Calculated properties

At the SevenNet-0 (machine-learned potential) level, Be2Hg3Se5 (No. 160) (remark: without LO-TO splitting) shows a highest zone-center phonon of 511 cm⁻¹. According to vdW-DF2, Al2Ca3O6 (No. 139) (remark: without LO-TO splitting) has a highest zone-center phonon of 734 cm⁻¹. At the SevenNet-l3i5 (machine-learned potential) level, LuPt (No. 63) (in the YPt lattice) (remark: without LO-TO splitting) shows a highest zone-center phonon of 102 cm⁻¹. At the PET-OMat-S (machine-learned potential) level, Al4CdSSb4 (No. 160) (remark: without LO-TO splitting) shows a highest zone-center phonon of 419 cm⁻¹.